Calculated properties

Ag2AlBSe4 (I-4), (101) surface
functional: r2SCAN+rVV10
specific surface energy: 0.44 J/m^2

Cu2GeTeS2 (Cc), (001) surface
functional: r2SCAN+rVV10
specific surface energy: 0.42 J/m^2

tetragonal ordered Cd0.5Zn0.5S (210) (P-4m2)
functional: r2SCAN meta-GGA
specific surface energy: 0.65 J/m^2

In5Se5Br (Pmn21), (010) surface
functional: r2SCAN meta-GGA
specific surface energy: 0.23 J/m^2

AlTi2O5 (C2/m), (201) surface
functional: r2SCAN meta-GGA
specific surface energy: 1.13 J/m^2

Mn3Pt5 (Cmmm), (001) surface
functional: r2SCAN meta-GGA
specific surface energy: 2.07 J/m^2

Mg3CdS4 (Pmn21), (210) surface
functional: r2SCAN meta-GGA
specific surface energy: 0.58 J/m^2

Ca2ZnGe3 (P6/mmm), (11-21) surface
functional: r2SCAN meta-GGA
specific surface energy: 0.68 J/m^2

orthorhombic Ce4N3F (010) (Cmmm)
functional: r2SCAN meta-GGA
specific surface energy: 0.94 J/m^2

tetragonal BaPbCl2F2 (001) (P4mm)
functional: r2SCAN+rVV10
specific surface energy: 0.32 J/m^2

tetragonal Pt4Cu3Ge (114) (I4/mmm)
functional: r2SCAN meta-GGA
specific surface energy: 1.48 J/m^2

tetragonal BaLaO (001) (P4/nmm)
functional: r2SCAN+rVV10
specific surface energy: 0.46 J/m^2

Mg2GaSbO6 (R3), (10-14) surface
functional: r2SCAN meta-GGA
remark: may be polar
specific surface energy: 1.68 J/m^2

TaRu2 (Pnma), (011) surface
functional: r2SCAN meta-GGA
specific surface energy: 3.02 J/m^2

orthorhombic LaBO3 (011) (Pnma)
functional: r2SCAN meta-GGA
specific surface energy: 0.95 J/m^2

monoclinic Ag3ZnIn (10-1) (P21/m)
functional: r2SCAN meta-GGA
specific surface energy: 0.82 J/m^2

Zr2O (P-3m1), (01-13) surface
functional: r2SCAN meta-GGA
specific surface energy: 1.77 J/m^2

tetragonal Ag4SbSe5 (100) (I4/m)
functional: r2SCAN meta-GGA
specific surface energy: 0.38 J/m^2

hexagonal Tb2NiSi3 (11-21) (P6/mmm), spin-unpolarized
functional: r2SCAN meta-GGA
specific surface energy: 1.53 J/m^2

Sc4C5 (Pbam), (120) surface
functional: r2SCAN meta-GGA
specific surface energy: 1.57 J/m^2

orthorhombic KAg3Al2 (530) (Cmcm)
functional: r2SCAN meta-GGA
specific surface energy: 0.74 J/m^2

tetragonal Ni5B3 (102) (I4/mcm), spin-unpolarized
functional: r2SCAN meta-GGA
specific surface energy: 2.18 J/m^2

orthorhombic PrCrSe3 (103) (Pnma)
functional: r2SCAN+rVV10
specific surface energy: 0.94 J/m^2

monoclinic PaCl5 (110) (C2/c)
functional: r2SCAN+rVV10
specific surface energy: 0.08 J/m^2